Simulation summary

HSE06 run on ilmenite-type NaMgCl₃ finished: calculated least direct gap = 6.87 eV
r2SCAN run on CaMoF₃ [Pm3̄m] finished: calculated least direct gap = 0.52 eV
HSE06 run on Na2Cu8Se5 [I4/mmm] finished: calculated least direct gap = 0.34 eV, density = 5.98 g/cm³, energy above competing phases = 34 meV/atom
HSE06 run on Ag₂ZnHfTe₄ [P4̄2m] finished: calculated least direct gap = 2.57 eV